Computed values

Q: What does r2SCAN and r2SCAN+rVV10 give for Sr3As4 [Fdd2]?
A: The n_a is 3.419, the n (E ∥ b) is 2.997 and the index of refraction for c-polarized light is 2.903.

Q: What does r2SCAN give for zinc metagermanate ilmenite?
A: The average linear coefficient of thermal expansion (CTE) at 1000 K is 10.5 ppm/°C and the average linear coefficient of thermal expansion (CTE) at 1300 K is 10.6 ppm/°C.